IGZO in No. 10, Rh<sub>Ga</sub>, with its cations ordered, in its lowest form at each charge | DD-r²SCAN (remark: not checked against measurements) | relaxation volume in charge state +1 with the Fermi level at the valence band maximum: 5.3 Å³ | relaxation volume for q = +1, E<sub>F</sub> at the CBM: 9.0 Å³
alpha-quartz SiO2 in P3221, interstitial F, in its lowest form at each charge | r2SCAN (remark: not checked against measurements) | relaxation volume in charge state -1 with the Fermi level at the valence band maximum: 22.5 Å³ | relaxation volume for q = -1, E<sub>F</sub> at the CBM: 7.6 Å³ | linear strain dependence of the formation energy under in-plane biaxial tension on (001), defect charge -1, Fermi level pinned at the valence band edge: -95 meV/% | minimum ∂E<sub>form</sub>/∂ε over orientations, uniaxial tension along [100] with lateral relaxation, charge state -1, Fermi level at E<sub>v</sub>: -77 meV/% | max. dE_f/dε over orientations (uniaxial stress ∥ [100], tensile ε > 0, q = -1, E<sub>F</sub> = E<sub>VBM</sub>): -21 meV/%
4H-silicon carbide in No. 186, Ta<sub>i</sub>, in its lowest form at each charge | DD-r²SCAN (remark: not checked against measurements) | relaxation volume in charge state +2 with the Fermi level at the valence band maximum: 18.2 Å³ | relaxation volume for q = +2, E<sub>F</sub> at the CBM: 19.1 Å³ | linear strain dependence of the formation energy under in-plane biaxial tension on (001), defect charge +2, Fermi level pinned at the valence band edge: -481 meV/% | minimum ∂E<sub>form</sub>/∂ε over orientations, uniaxial tension along [100] with lateral relaxation, charge state +2, Fermi level at E<sub>v</sub>: -207 meV/% | max. dE_f/dε over orientations (uniaxial stress ∥ [100], tensile ε > 0, q = +2, E<sub>F</sub> = E<sub>VBM</sub>): -184 meV/%
theta-alumina, H<sub>i</sub>, in the lowest form on its migration path | r2SCAN (remark: not checked against measurements) | relaxation volume in charge state -1 with the Fermi level at the valence band maximum: 5.7 Å³ | relaxation volume for q = -1, E<sub>F</sub> at the CBM: -1.5 Å³
C16 copper dialuminide, Cd<sub>Al</sub> | r2SCAN (remark: not checked against measurements) | Ω<sub>rel</sub>: 5.8 Å³ | strain derivative of the formation energy under tensile biaxial strain in the (001) plane: -76 meV/% | strain derivative of the defect formation energy under uniaxial tension along [100]: -24 meV/%
titanium disilicide in No. 70, Ar substituting for Ti in an off-center position, with a the shortest axis and c the longest | r2SCAN (remark: a host atom left its site as it relaxed) | defect relaxation volume (192-site supercell): 19.9 Å³ | shortest defect–Ti distance: 2.59 Å | displacement of the Ar defect atom from its site center: 0.94 Å | Bader charge of the Ar defect atom: -0.20 e
hafnium oxide in No. 29, W<sub>Hf</sub>, in its lowest form at each charge | HSE06 (remark: not checked against measurements) | relaxation volume in charge state +2 with the Fermi level at the valence band maximum: -3.8 Å³ | relaxation volume for q = +2, E<sub>F</sub> at the CBM: -0.9 Å³ | linear strain dependence of the formation energy under in-plane biaxial tension on (001), defect charge +2, Fermi level pinned at the valence band edge: 52 meV/% | formation energy change per unit tensile strain under [100] uniaxial stress, q = +2, E<sub>F</sub> at the valence band maximum: -45 meV/%
tungsten in No. 229, Cl<sub>i</sub> | r2SCAN | defect relaxation volume (216-site supercell): 20.2 Å³ | shortest defect–W distance: 2.15 Å | Bader charge of the Cl defect atom: -1.09 e
tantalum disilicide in No. 180, F<sub>i</sub>, another low site, F next to 2 Si and 1 Ta, 1.16 Å from the nearest ideal Si site | r2SCAN (remark: rough, from a coarse k-mesh) | Ω<sub>rel</sub>: 11.9 Å³
fcc silver, Ni<sub>Ag</sub> | r2SCAN (remark: the same calculation in PBEsol missed its lab check) | Ω<sub>rel</sub>: -7.2 Å³ | strain derivative of the formation energy under tensile biaxial strain in the (111) plane: 51 meV/% | strain derivative of the defect formation energy under uniaxial tension along [100]: 7 meV/%
rocksalt titanium nitride in No. 225, Sb<sub>Ti</sub> | PBEsol (remark: not checked against measurements) | Ω<sub>rel</sub>: 8.5 Å³ | strain derivative of the formation energy under tensile biaxial strain in the (001) plane: -254 meV/% | strain derivative of the defect formation energy under uniaxial tension along [100]: -106 meV/%
wurtzite aluminum nitride, Au<sub>Al</sub>, in its lowest form at each charge | r2SCAN (remark: not checked against measurements) | relaxation volume in charge state -1 with the Fermi level at the valence band maximum: 10.3 Å³ | relaxation volume for q = -1, E<sub>F</sub> at the CBM: 3.6 Å³ | linear strain dependence of the formation energy under in-plane biaxial tension on (001), defect charge -1, Fermi level pinned at the valence band edge: -336 meV/% | formation energy change per unit tensile strain under [100] uniaxial stress, q = -1, E<sub>F</sub> at the valence band maximum: -120 meV/%